[HSEsol] tetragonal intermetallic MgIr2Al3 (No. 123): theoretical band gap = 0.0 eV
[HSE06] orthorhombic Ba2SnGe (barium tin germanide) (No. 38), +1.5% (001) biaxial strain: theoretical band gap = 0.0 eV
[r2SCAN] monoclinic EuSrSb2As2 (No. 6): theoretical band gap = 0.0 eV
[HSE06] monoclinic Y3Al2InN6 (yttrium aluminum indium nitride) (No. 12): theoretical band gap = 2.1 eV
[r2SCAN+SOC] HfMoGe (Pnma), +1.5% biaxial strain in the (100) plane: theoretical band gap = 0.0 eV
[PBEsol] BaVNiP2 (I-4m2), +1.6% biaxial strain in the (110) plane, other dimensions held: theoretical band gap = 0.0 eV
[HSE06] orthorhombic Cd4HgSe2Te3 (No. 44): theoretical band gap = 0.9 eV
[r2SCAN] monoclinic Cs8AsPI2 (No. 12) (remark: doubtful: the gap is so narrow that the bands may be crossed or inverted): theoretical band gap = 0.1 eV
[HSE06] orthorhombic Ba4BiTaO8 (barium bismuth tantalum oxide) (No. 65): theoretical band gap = 3.2 eV
[HSEsol] trigonal BaSi2, +1.5% biaxial strain parallel to (0001), zero out-of-plane strain: theoretical band gap = 0.0 eV [experiment: unstrained BaSi2 (phase not stated): band gap 1.3 eV (approximate value)]
[HSEsol] monoclinic Zr6InGa2N3 (zirconium indium gallium nitride) (No. 12), in the unit cell of Zr6AlGa2N3: theoretical band gap = 0.0 eV
[HSE06] orthorhombic intermetallic SrCaAuAl (No. 38), in the unit cell of SrCaAuZn: theoretical band gap = 0.0 eV